Calculated properties

rutile GeO₂:Cl (P42/mnm) with Cl_O on 2.08% of O sites, 1.5×10²¹ cm⁻³, neutral dopants in a periodic supercell, undoped r2SCAN lattice parameters, without SOC by r2SCAN (remark: not checked against measurements) -> valence-band shift ΔEv relative to the undoped crystal, aligned at the host cores -0.021 eV, spectral weight retained by the valence band edge 96 %, projection of the VBM state onto Cl 1.9 %, doping-induced conduction band edge shift (aligned at the host cores) -0.030 eV, Bloch spectral weight of the CB edge 98 %, CBM weight on Cl 1.3 %
InN:Te (P6₃mc) with [Te] = 4.5×10²⁰ cm⁻³ (1.39% of N sites), neutral dopants in a periodic supercell, undoped r2SCAN lattice parameters, without SOC by r2SCAN (remark: not checked against measurements) -> valence-band shift ΔEv relative to the undoped crystal, aligned at the host cores -0.004 eV, spectral weight retained by the valence band edge 97 %, projection of the VBM state onto Te 1.4 %
InAlP₂ (P-4m2) with 1.56% of the P sites occupied by S (3.4×10²⁰ cm⁻³), atomically ordered alloy, neutral dopants on a regular lattice, r2SCAN cell of the dopant-free crystal, SOC off by r2SCAN (remark: not checked against measurements) -> valence-band shift ΔEv relative to the undoped crystal, aligned at the host cores -0.023 eV, spectral weight retained by the valence band edge 98 %, projection of the VBM state onto S 0.3 %, doping-induced conduction band edge shift (aligned at the host cores) -0.040 eV, Bloch spectral weight of the CB edge 87 %, CBM weight on S 2.9 %
O-doped BP (F-43m, 6.7×10²⁰ cm⁻³, 1.56% of P sites substituted), neutral dopants in a periodic supercell, lattice constants fixed at the undoped r2SCAN values, 3m site symmetry, without SOC by LAK on r2SCAN geometries (remark: not checked against measurements) -> valence-band shift ΔEv relative to the undoped crystal, aligned at the host cores -0.052 eV, spectral weight retained by the valence band edge 91 %, projection of the VBM state onto O 1.0 %, spin splitting at the top of the valence band (E_minority − E_majority) 0.024 eV, doping-induced conduction band edge shift (aligned at the host cores) -0.028 eV, Bloch spectral weight of the CB edge 57 %
Pb-doped 4H-SiC (P6₃mc, 1.56% of C sites substituted, 7.6×10²⁰ cm⁻³), dopants: neutral and periodic, site: hexagonal, neighbors: 4 Si, lattice: undoped r2SCAN, site symmetry: 3m, SOC: off by r2SCAN (remark: not checked against measurements; another form is close in energy, and other methods may prefer it) -> valence-band shift ΔEv relative to the undoped crystal, aligned at the host cores -0.136 eV, spectral weight retained by the valence band edge 82 %, projection of the VBM state onto Pb 1.2 %, doping-induced conduction band edge shift (aligned at the host cores) -0.029 eV, Bloch spectral weight of the CB edge 90 %, CBM weight on Pb 2.3 %
O-doped InSb (F-43m, 9.0×10²⁰ cm⁻³, 6.25% of Sb sites substituted), neutral dopants in a periodic supercell, lattice constants fixed at the undoped r2SCAN+rVV10 values, without SOC by r2SCAN (remark: not checked against measurements; its carriers are neither clearly free nor bound) -> valence-band shift ΔEv relative to the undoped crystal, aligned at the host cores -0.148 eV, spectral weight retained by the valence band edge 78 %, projection of the VBM state onto O 1.8 %
O-doped InSb (F-43m, 4.5×10²⁰ cm⁻³, 3.12% of Sb sites substituted), neutral dopants in a periodic supercell, lattice constants fixed at the undoped r2SCAN+rVV10 values, without SOC by TASK on r2SCAN geometries (remark: not checked against measurements; its carriers are neither clearly free nor bound) -> valence-band shift ΔEv relative to the undoped crystal, aligned at the host cores -0.079 eV, spectral weight retained by the valence band edge 88 %, projection of the VBM state onto O 0.9 %
Tl-doped 4H-SiC (P6₃mc, 1.56% of C sites substituted, 7.6×10²⁰ cm⁻³), dopants: neutral and periodic, site: hexagonal, neighbors: 4 Si, lattice: undoped r2SCAN, site symmetry: 3m, SOC: off by r2SCAN (remark: not checked against measurements; another form is close in energy, and other methods may prefer it) -> valence-band shift ΔEv relative to the undoped crystal, aligned at the host cores -0.115 eV, spectral weight retained by the valence band edge 86 %, projection of the VBM state onto Tl 0.6 %, spin splitting at the top of the valence band (E_minority − E_majority) 0.010 eV, doping-induced conduction band edge shift (aligned at the host cores) 0.016 eV, Bloch spectral weight of the CB edge 92 %
F-43m phase of AlAs with C-for-As substitution at 6.25% of the As positions (doping level 1.4×10²¹ cm⁻³), neutral dopants in a periodic supercell, undoped r2SCAN lattice parameters, without SOC by LAK on r2SCAN geometries (remark: not checked against measurements) -> valence-band shift ΔEv relative to the undoped crystal, aligned at the host cores 0.134 eV, spectral weight retained by the valence band edge 96 %, projection of the VBM state onto C 3.1 %, doping-induced conduction band edge shift (aligned at the host cores) 0.050 eV, Bloch spectral weight of the CB edge 93 %, CBM weight on C 2.4 %
magnesium-doped InAlP₂ (P-4m2) containing 3.4×10²⁰ cm⁻³ of substitutional Mg_Al (3.12% of that sublattice), atomically ordered alloy, neutral dopants on a regular lattice, r2SCAN cell of the dopant-free crystal, SOC off by r2SCAN (remark: not checked against measurements) -> valence-band shift ΔEv relative to the undoped crystal, aligned at the host cores 0.035 eV, spectral weight retained by the valence band edge 96 %, projection of the VBM state onto Mg 0.2 %, doping-induced conduction band edge shift (aligned at the host cores) 0.023 eV, Bloch spectral weight of the CB edge 99 %, CBM weight on Mg 0.1 %
As-doped β-Ga₂O₃ (C2/m, 4.17% of Ga sites substituted, 1.6×10²¹ cm⁻³), ordered array of neutral impurities, 6 nearest-neighbor O, pure host's r2SCAN lattice, local symmetry Cs, spin-orbit coupling neglected by LAK on r2SCAN geometries (remark: not checked against measurements; another form is close in energy, and other methods may prefer it) -> valence-band shift ΔEv relative to the undoped crystal, aligned at the host cores -0.037 eV, spectral weight retained by the valence band edge 94 %, projection of the VBM state onto As 0.1 %
heavily titanium-doped 3C-SiC (F-43m, doping concentration 3.0×10²¹ cm⁻³, 6.25% Si-site substitution), neutral dopants in a periodic supercell, undoped r2SCAN lattice parameters, without SOC by LAK on r2SCAN geometries (remark: not checked against measurements) -> valence-band shift ΔEv relative to the undoped crystal, aligned at the host cores -0.208 eV, spectral weight retained by the valence band edge 93 %, projection of the VBM state onto Ti 4.7 %, doping-induced conduction band edge shift (aligned at the host cores) -0.030 eV, Bloch spectral weight of the CB edge 84 %, CBM weight on Ti 13 %
ZnTe (F-43m) with As on 6.25% of the Te sites (1.1×10²¹ cm⁻³), periodic array of neutral dopants, at the undoped r2SCAN+rVV10 lattice, no spin-orbit coupling by LAK on r2SCAN geometries (remark: not checked against measurements) -> valence-band shift ΔEv relative to the undoped crystal, aligned at the host cores 0.121 eV, spectral weight retained by the valence band edge 96 %, projection of the VBM state onto As 6.8 %, doping-induced conduction band edge shift (aligned at the host cores) 0.021 eV, Bloch spectral weight of the CB edge 99 %, CBM weight on As 3.3 %
heavily lead-doped 3C-SiC (F-43m, doping concentration 3.0×10²¹ cm⁻³, 6.25% Si-site substitution), neutral dopants in a periodic supercell, undoped r2SCAN lattice parameters, without SOC by LAK on r2SCAN geometries (remark: not checked against measurements) -> valence-band shift ΔEv relative to the undoped crystal, aligned at the host cores 0.085 eV, spectral weight retained by the valence band edge 79 %, projection of the VBM state onto Pb 7.2 %, doping-induced conduction band edge shift (aligned at the host cores) 0.097 eV, Bloch spectral weight of the CB edge 92 %, CBM weight on Pb 6.1 %
Y-doped β-Ga₂O₃ (C2/m, 8.33% of Ga sites substituted, 3.2×10²¹ cm⁻³), periodic neutral impurity centers, 6 O in the first coordination shell, pristine r2SCAN lattice vectors, non-SOC calculation by r2SCAN (remark: not checked against measurements) -> valence-band shift ΔEv relative to the undoped crystal, aligned at the host cores -0.053 eV, spectral weight retained by the valence band edge 88 %, projection of the VBM state onto Y 0.7 %, doping-induced conduction band edge shift (aligned at the host cores) 0.276 eV, Bloch spectral weight of the CB edge 87 %, CBM weight on Y 2.0 %
Mn-doped InAs (F-43m, 5.6×10²⁰ cm⁻³, 3.12% of In sites substituted), neutral dopants in a periodic supercell, lattice constants fixed at the undoped r2SCAN+rVV10 values, without SOC by LAK on r2SCAN geometries (remark: not checked against measurements) -> valence-band shift ΔEv relative to the undoped crystal, aligned at the host cores 0.064 eV, spectral weight retained by the valence band edge 87 %, projection of the VBM state onto Mn 6.7 %, spin splitting at the top of the valence band (E_minority − E_majority) -0.247 eV, doping-induced conduction band edge shift (aligned at the host cores) 0.082 eV, Bloch spectral weight of the CB edge 98 %
In-doped CdTe (F-43m, 2.3×10²⁰ cm⁻³, 1.56% of Cd sites substituted), neutral dopants in a periodic supercell, lattice constants fixed at the undoped r2SCAN+rVV10 values, without SOC by r2SCAN (remark: not checked against measurements) -> valence-band shift ΔEv relative to the undoped crystal, aligned at the host cores -0.014 eV, spectral weight retained by the valence band edge 99 %, projection of the VBM state onto In 0.1 %, doping-induced conduction band edge shift (aligned at the host cores) -0.078 eV, Bloch spectral weight of the CB edge 92 %, CBM weight on In 6.7 %
Sb-doped GaAs (F-43m, 6.9×10²⁰ cm⁻³, 3.12% of As sites substituted), neutral dopants in a periodic supercell, undoped r2SCAN lattice parameters, without SOC by LAK on r2SCAN geometries (remark: not checked against measurements) -> valence-band shift ΔEv relative to the undoped crystal, aligned at the host cores 0.047 eV, spectral weight retained by the valence band edge 98 %, projection of the VBM state onto Sb 6.1 %, doping-induced conduction band edge shift (aligned at the host cores) 0.022 eV, Bloch spectral weight of the CB edge 91 %, CBM weight on Sb 0.4 %
N-doped ZnSe (F-43m, 6.9×10²⁰ cm⁻³, 3.12% of Se sites substituted), neutral dopants in a periodic supercell, undoped r2SCAN lattice parameters, without SOC by LAK on r2SCAN geometries (remark: not checked against measurements) -> valence-band shift ΔEv relative to the undoped crystal, aligned at the host cores 0.030 eV, spectral weight retained by the valence band edge 96 %, projection of the VBM state onto N 3.2 %, doping-induced conduction band edge shift (aligned at the host cores) -0.143 eV, Bloch spectral weight of the CB edge 93 %, CBM weight on N 2.8 %
I-doped ZnSe (F-43m, 3.4×10²⁰ cm⁻³, 1.56% of Se sites substituted), neutral dopants in a periodic supercell, undoped r2SCAN lattice parameters, without SOC by TASK on r2SCAN geometries (remark: not checked against measurements) -> valence-band shift ΔEv relative to the undoped crystal, aligned at the host cores -0.024 eV, spectral weight retained by the valence band edge 98 %, projection of the VBM state onto I 0.4 %, doping-induced conduction band edge shift (aligned at the host cores) -0.037 eV, Bloch spectral weight of the CB edge 99 %, CBM weight on I 0.5 %
Zn₂SnO₄ (P₄₁₂₂) with Hf at 3.1×10²¹ cm⁻³ on 25% of Sn sites, neutral dopants in a periodic supercell, undoped r2SCAN lattice parameters, without SOC by r2SCAN (remark: not checked against measurements) -> valence-band shift ΔEv relative to the undoped crystal, aligned at the host cores -0.019 eV, spectral weight retained by the valence band edge 98 %, projection of the VBM state onto Hf 0.3 %, doping-induced conduction band edge shift (aligned at the host cores) 0.289 eV, Bloch spectral weight of the CB edge 92 %, CBM weight on Hf 1.8 %
heavily beryllium-doped 3C-SiC (F-43m, doping concentration 3.0×10²¹ cm⁻³, 6.25% Si-site substitution), neutral dopants in a periodic supercell, lattice constants fixed at the undoped r2SCAN values, -43m site symmetry, without SOC by r2SCAN (remark: not checked against measurements; another form is close in energy, and other methods may prefer it) -> valence-band shift ΔEv relative to the undoped crystal, aligned at the host cores 0.337 eV, spectral weight retained by the valence band edge 84 %, projection of the VBM state onto Be 4.5 %, spin splitting at the top of the valence band (E_minority − E_majority) 0.050 eV, doping-induced conduction band edge shift (aligned at the host cores) 0.313 eV, Bloch spectral weight of the CB edge 99 %
InAlP₂ (P-4m2) with 3.12% of the P sites occupied by Se (6.8×10²⁰ cm⁻³), atomically ordered alloy, neutral dopants on a regular lattice, r2SCAN cell of the dopant-free crystal, SOC off by HSE06 on r2SCAN geometries (remark: not checked against measurements) -> valence-band shift ΔEv relative to the undoped crystal, aligned at the host cores -0.054 eV, spectral weight retained by the valence band edge 99 %, projection of the VBM state onto Se 1.5 %, doping-induced conduction band edge shift (aligned at the host cores) -0.078 eV, Bloch spectral weight of the CB edge 95 %, CBM weight on Se 2.3 %
O-doped AlSb (F-43m, 2.7×10²⁰ cm⁻³, 1.56% of Sb sites substituted), periodic neutral dopants, r2SCAN+rVV10 lattice of the undoped material, dopant site symmetry 3m, SOC not included by r2SCAN (remark: not checked against measurements) -> valence-band shift ΔEv relative to the undoped crystal, aligned at the host cores -0.009 eV, spectral weight retained by the valence band edge 78 %, projection of the VBM state onto O 0.4 %, spin splitting at the top of the valence band (E_minority − E_majority) -0.009 eV, doping-induced conduction band edge shift (aligned at the host cores) 0.010 eV, Bloch spectral weight of the CB edge 88 %
2H-MoS2 (P63/mmc) with Sb on 2.08% of the S sites (7.7×10²⁰ cm⁻³), bulk layered crystal, periodic array of neutral dopants, at the undoped r2SCAN+rVV10 lattice, no spin-orbit coupling by HSE06 on r2SCAN+rVV10 geometries (remark: not checked against measurements; its carriers are neither clearly free nor bound) -> valence-band shift ΔEv relative to the undoped crystal, aligned at the host cores 0.123 eV, spectral weight retained by the valence band edge 96 %, projection of the VBM state onto Sb 2.9 %, doping-induced conduction band edge shift (aligned at the host cores) 0.003 eV, Bloch spectral weight of the CB edge 97 %, CBM weight on Sb 1.0 %
AlSb (F-43m) with Mg on 3.12% of the Al sites (5.4×10²⁰ cm⁻³), periodic array of neutral dopants, at the undoped r2SCAN+rVV10 lattice, no spin-orbit coupling by TASK on r2SCAN geometries (remark: not checked against measurements) -> valence-band shift ΔEv relative to the undoped crystal, aligned at the host cores 0.068 eV, spectral weight retained by the valence band edge 96 %, projection of the VBM state onto Mg 0.4 %, doping-induced conduction band edge shift (aligned at the host cores) 0.046 eV, Bloch spectral weight of the CB edge 98 %, CBM weight on Mg 0.2 %
selenium-doped GaAlAs₂ (P-4m2) containing 6.8×10²⁰ cm⁻³ of substitutional Se_As (3.12% of that sublattice), atomically ordered alloy, neutral dopants on a regular lattice, r2SCAN cell of the dopant-free crystal, SOC off by HSE06 on r2SCAN geometries (remark: not checked against measurements) -> valence-band shift ΔEv relative to the undoped crystal, aligned at the host cores -0.068 eV, spectral weight retained by the valence band edge 98 %, projection of the VBM state onto Se 1.5 %, doping-induced conduction band edge shift (aligned at the host cores) -0.088 eV, Bloch spectral weight of the CB edge 95 %, CBM weight on Se 2.2 %
ZnTe (F-43m) with Na on 6.25% of the Zn sites (1.1×10²¹ cm⁻³), periodic array of neutral dopants, at the undoped r2SCAN+rVV10 lattice, no spin-orbit coupling by LAK on r2SCAN geometries (remark: not checked against measurements) -> valence-band shift ΔEv relative to the undoped crystal, aligned at the host cores 0.113 eV, spectral weight retained by the valence band edge 94 %, projection of the VBM state onto Na 0.2 %, doping-induced conduction band edge shift (aligned at the host cores) 0.133 eV, Bloch spectral weight of the CB edge 87 %, CBM weight on Na 0.1 %
Re_Hf-doped HfS₂ (P-3m1) at 2.08% site fraction, 3.1×10²⁰ Re/cm³, neutral dopants periodically arranged in the layered bulk, cell fixed to the undoped r2SCAN+rVV10 one, spin-orbit interaction omitted by LAK on r2SCAN+rVV10 geometries (remark: not checked against measurements) -> valence-band shift ΔEv relative to the undoped crystal, aligned at the host cores 0.000 eV, spectral weight retained by the valence band edge 100 %, projection of the VBM state onto Re 0.1 %, spin splitting at the top of the valence band (E_minority − E_majority) 0.005 eV, doping-induced conduction band edge shift (aligned at the host cores) -0.017 eV, Bloch spectral weight of the CB edge 72 %
InAlP₂ (P-4m2) containing 1.4×10²¹ Ge atoms/cm³ in place of 12.5% of the Al atoms, atomically ordered alloy, neutral dopants on a regular lattice, r2SCAN cell of the dopant-free crystal, SOC off by TASK on r2SCAN geometries (remark: not checked against measurements) -> valence-band shift ΔEv relative to the undoped crystal, aligned at the host cores -0.025 eV, spectral weight retained by the valence band edge 99 %, projection of the VBM state onto Ge 0.7 %, spin splitting at the top of the valence band (E_minority − E_majority) 0.043 eV, doping-induced conduction band edge shift (aligned at the host cores) -0.039 eV, Bloch spectral weight of the CB edge 99 %
Br-doped In₂O₃ (Ia-3, 4.8×10²⁰ cm⁻³, 1.04% of O sites substituted), neutral dopants in a periodic supercell, undoped r2SCAN lattice parameters, without SOC by LAK on r2SCAN geometries (remark: not checked against measurements) -> valence-band shift ΔEv relative to the undoped crystal, aligned at the host cores -0.014 eV, spectral weight retained by the valence band edge 97 %, projection of the VBM state onto Br 1.3 %, doping-induced conduction band edge shift (aligned at the host cores) 0.000 eV, Bloch spectral weight of the CB edge 99 %, CBM weight on Br 0.4 %
MgZnO₂ (Pmc21) with 12.5% of the Mg sites occupied by Sb (2.6×10²¹ cm⁻³), ordered alloy, periodic neutral dopants, undoped r2SCAN lattice, site symmetry m, no SOC by HSE06 on r2SCAN geometries (remark: not checked against measurements; the host is distorted throughout the cell; another form is close in energy, and other methods may prefer it) -> valence-band shift ΔEv relative to the undoped crystal, aligned at the host cores -0.038 eV, spectral weight retained by the valence band edge 78 %, projection of the VBM state onto Sb 0.2 %, spin splitting at the top of the valence band (E_minority − E_majority) 0.028 eV